We ran r2SCAN meta-GGA on cubic Ca6Mg2N (calcium magnesium nitride) (space group Fm-3m, no. 225) and found that its density of states within about 0.4 eV of the Fermi energy is 0.750 states/eV per atom.
We ran HSE06 hybrid DFT on a neutral Pt-on-Te antisite in monoclinic PtSTe (space group C2/m, no. 12) (36-atom host supercell) and found that its density of states within about 0.4 eV of the Fermi energy is 0.147 states/eV per atom.
We ran HSE06 hybrid DFT on an O substitutional on N (site 4 of 5) in orthorhombic HfZr6C2N5 (space group Imm2, no. 44) (1 in every 10 substituted) and found that its density of states within about 0.4 eV of the Fermi energy is 0.226 states/eV per atom.
We ran HSE06 hybrid DFT on a Ta substitutional on Nb in tetragonal Zr-Nb-Cu compound Zr3NbCu2 (space group P4/mmm, no. 123) (1 in every 4 substituted) (remark: doubtful: the result may owe much to the strain of another method's geometry) and found that its density of states within about 0.4 eV of the Fermi energy is 0.871 states/eV per atom.
When a neutral missing Zr atom (site 1 of 5) in rhombohedral HfZr5NbN7 (hafnium zirconium niobium nitride) (space group R3m, no. 160) (42-atom host supercell) is calculated with GGA-PBEsol, the density of states within about 0.4 eV of the Fermi energy is 0.305 states/eV per atom.
We ran r2SCAN meta-GGA on a neutral Se vacancy (next to 1 Sb and 2 Ti) in a sheet of TiSbSe4 (36-atom cell) and found that its density of states within about 0.4 eV of the Fermi energy is 0.279 states/eV per atom.
When Zr5CN4 (space group Immm) is calculated with r²SCAN+SOC, the density of states within about 0.4 eV of the Fermi energy is 0.299 states/eV per atom.
We ran GGA-PBEsol on a neutral missing Ga atom in orthorhombic Hf-Cu-Ga compound Hf2Cu3Ga (space group Fmmm, no. 69) (36-atom host supercell) and found that its density of states within about 0.4 eV of the Fermi energy is 0.673 states/eV per atom.